Q: What does TASK give for As-on-Al substitution close to the Al<sub>2</sub>O<sub>3</sub>/In<sub>0.5</sub>Ga<sub>0.5</sub>As(001) interface, In<sub>0.5</sub>Ga<sub>0.5</sub>As cation-terminated (1.5 Å into the amorphous Al2O3 from interface 1, the upper cation-terminated (001) face of In0.5Ga0.5As against Al2O3, at a site bonded to 4 O) (remark: one site in one model; includes a wider rearrangement of the stack; not converged with the cell's size; the same calculation in HSE06 missed its lab check)?
A: The U_eff = E(q+1) + E(q−1) − 2E(q) at q = -1 is 0.05 eV.

Task: estimate the TASK result for Zn on Al's site near the interface of amorphous Al2O3 on amorphous InGaZnO4 (4.9 Å into the amorphous Al2O3 from interface 2, at a site bonded to 5 O) (remark: one site in one model; involves a charge at which the stack's own anions bond to each other; the same calculation in HSE06 missed its lab check).
Answer: U_eff = E(q+1) + E(q−1) − 2E(q) at q = 0 0.50 eV

Q: What does TASK give for interstitial O near the interface of non-crystalline Al<sub>2</sub>O<sub>3</sub> on β-Ga<sub>2</sub>O<sub>3</sub>(-201) (0.7 Å into the β-Ga2O3 from interface 1, bonded to 1 Al + 1 Ga + 1 O at charge +1, bonded to 3 Al at charge -2) (remark: one site in one model; the defect moves or rebonds away from this site; its depth differs with its charge; the same calculation in HSE06 missed its lab check)?
A: The U_eff = E(q+1) + E(q−1) − 2E(q) at q = 0 is 1.69 eV and the U_eff = E(q+1) + E(q−1) − 2E(q) at q = -1 is 0.03 eV.

Task: estimate the HISS result for the Ga_Al substitutional defect near the Al<sub>2</sub>O<sub>3</sub>/GaN(0001) interface (interface 2, GaN (000-1) (N face)/amorphous Al<sub>2</sub>O<sub>3</sub>, d = 4.9 Å into the Al<sub>2</sub>O<sub>3</sub>, site bonded to 5 O atoms) (remark: one site in one model; includes a wider rearrangement of the stack; not converged with the cell's size; the same calculation in HSE06 missed its lab check).
Answer: U_eff = E(q+1) + E(q−1) − 2E(q) at q = -1 -1.95 eV

Q: What does HISS give for nitrogen on the oxygen site near the interface of SiO<sub>2</sub> on polar-face GaN (interface 2, GaN (000-1) (N face)/amorphous SiO<sub>2</sub>, d = 6.0 Å into the SiO<sub>2</sub>, site bonded to 2 Si atoms) (remark: one site in one model; includes a wider rearrangement of the stack; not converged with the cell's size; the same calculation in HSE06 missed its lab check)?
A: The U_eff = E(q+1) + E(q−1) − 2E(q) at q = +2 is 1.21 eV and the U_eff = E(q+1) + E(q−1) − 2E(q) at q = +1 is -1.46 eV.

Q: What does HSE06 give for O vacancy near the amorphous La<sub>2</sub>O<sub>3</sub>/amorphous HfO<sub>2</sub> interface (3-coordinated site (all Hf) in amorphous HfO<sub>2</sub>, 5.4 Å away from interface 1) (remark: one site in one model; the carrier is trapped on other atoms nearby; this method missed its lab check)?
A: The U_eff = E(q+1) + E(q−1) − 2E(q) at q = -1 is -0.78 eV.

Q: What does r²SCAN give for a Ga vacancy near the interface of pseudomorphic Al0.25Ga0.75N on GaN(0001) (1.6 Å into the Al0.25Ga0.75N from interface 1, the Ga face, (0001), of GaN against Al0.25Ga0.75N, at a site bonded to 4 N) (remark: one site in one model; a broken-symmetry spin state; the same calculation in HSE06 missed its lab check)?
A: The U_eff = E(q+1) + E(q−1) − 2E(q) at q = 0 is 0.91 eV.

Task: estimate the HISS result for O interstitial in amorphous Ga<sub>2</sub>O<sub>3</sub> (at a site where it sits at charge 0 as a peroxide ion, one O bonded to Ga at 1.93 and 1.95 Å, the other O to Ga at 1.93 Å) (remark: a learned potential made the glass; not checked against measurements, and a related check on crystals missed; a single hole may be bound too weakly; one site in one model; includes a lasting rearrangement of the glass).
Answer: effective electron correlation energy (U) -0.74 eV

Q: What does HISS give for O interstitial near the amorphous HfO<sub>2</sub>/amorphous In<sub>3</sub>GaZn<sub>2</sub>O<sub>8</sub> interface (located 1.0 Å from interface 1 within a-HfO<sub>2</sub>, at q = +2 bonded to 2 Hf + 1 O + 1 Zn, at q = -2 bonded to 1 Hf + 1 In + 1 Zn) (remark: one site in one model; includes a wider rearrangement of the stack; the defect moves or rebonds away from this site; not converged with the cell's size; the same calculation in HSE06 missed its lab check)?
A: The U_eff = E(q+1) + E(q−1) − 2E(q) at q = +1 is 0.98 eV.

Q: What does HSE06+D3(BJ) give for a W vacancy near the interface of hexagonal BN on monolayer WSe<sub>2</sub> (3.2 Å into the 2D WSe<sub>2</sub> monolayer from interface 2, 6 Se nearest neighbours) (remark: one site in one model; includes a wider rearrangement of the stack; the carrier is trapped on other atoms nearby; not converged with the cell's size; this method missed its lab check)?
A: The U_eff = E(q+1) + E(q−1) − 2E(q) at q = 0 is 0.60 eV, the U_eff = E(q+1) + E(q−1) − 2E(q) at q = -1 is 0.63 eV and the U_eff = E(q+1) + E(q−1) − 2E(q) at q = -2 is 0.67 eV.

Task: estimate the r²SCAN result for an Al vacancy near the interface of SiO<sub>2</sub> on polar Al<sub>0.25</sub>Ga<sub>0.75</sub>N surfaces (interface 1 (SiO<sub>2</sub> against metal-polar (0001) Al<sub>0.25</sub>Ga<sub>0.75</sub>N), 5.8 Å into Al<sub>0.25</sub>Ga<sub>0.75</sub>N, bonded to 4 N) (remark: one site in one model; not converged with the cell's size; the same calculation in HSE06 missed its lab check).
Answer: U_eff = E(q+1) + E(q−1) − 2E(q) at q = -1 0.32 eV

Q: What does r²SCAN give for an extra carbon atom in an interstitial position near the Al<sub>2</sub>O<sub>3</sub>/SiC(0001) boundary (4H polytype) (0.7 Å into the amorphous Al2O3 from interface 1, the Si face, (0001), of 4H-SiC against Al2O3, bonded to 1 C + 3 Si at charge +2, bonded to 4 Si at charge -2) (remark: one site in one model; includes a wider rearrangement of the stack; the defect moves or rebonds away from this site; not converged with the cell's size; its depth differs with its charge; the same calculation in HSE06 missed its lab check)?
A: The U_eff = E(q+1) + E(q−1) − 2E(q) at q = 0 is 0.75 eV.

Q: What does r²SCAN give for O vacancy near the amorphous ZrO<sub>2</sub>/amorphous SiO<sub>2</sub> interface (at a depth of 0.6 Å in amorphous ZrO<sub>2</sub> from interface 2, with 1 Si and 2 Zr nearest neighbors) (remark: one site in one model; a nearby site is lower; a lower state of another sort isn't counted; includes a wider rearrangement of the stack; not converged with the cell's size; the same calculation in HSE06 missed its lab check)?
A: The U_eff = E(q+1) + E(q−1) − 2E(q) at q = 0 is 2.07 eV.

Task: estimate the r²SCAN result for a Si vacancy near the interface of nitrided SiO2 on Si0.75Ge0.25(110) strained to Si (2.7 Å from interface 1 on the Si<sub>0.75</sub>Ge<sub>0.25</sub> side, at a site with 2 Ge and 2 Si nearest neighbours) (remark: one site in one model; a nearby site is lower; a lower state of another sort isn't counted; the defect moves or rebonds away from this site; includes a wider rearrangement of the stack; its rebonding leaves an atom further out short of a bond; the same calculation in HSE06 missed its lab check).
Answer: U_eff = E(q+1) + E(q−1) − 2E(q) at q = -1 0.28 eV

Q: What does r²SCAN give for V_Si close to the interface between nitrided SiO<sub>2</sub> and the polar faces of 4H-SiC (5.8 Å into the 4H-SiC from interface 1, the Si face, (0001), of 4H-SiC against nitrided SiO2, at a site bonded to 4 C) (remark: one site in one model; the defect moves or rebonds away from this site; includes a wider rearrangement of the stack; the same calculation in HSE06 missed its lab check)?
A: The U_eff = E(q+1) + E(q−1) − 2E(q) at q = +1 is 0.60 eV and the U_eff = E(q+1) + E(q−1) − 2E(q) at q = 0 is -0.05 eV.

Q: What does HSE06 give for near-interfacial oxygen vacancy in the SiO<sub>2</sub>/Si(110) system (2-coordinated site (all Si) in amorphous SiO<sub>2</sub>, 2.6 Å away from interface 2) (remark: one site in one model; the carrier is trapped on other atoms nearby; its rebonding leaves an atom further out short of a bond; this method missed its lab check)?
A: The U_eff = E(q+1) + E(q−1) − 2E(q) at q = +1 is -1.26 eV.